With r2SCAN+U, we obtain for SrLaMn2O6 [I-42m] a Sr 4d partial density of states at the Fermi level per eV per Sr atom of 0.003, a La 5d partial density of states at the Fermi level per eV per La atom of 0.006, a La 4f partial density of states at the Fermi level per eV per La atom of 0.002, a Mn 3d partial density of states at the Fermi level per eV per Mn atom of 0.32 and an O 2p partial density of states at the Fermi level per eV per O atom of 0.066.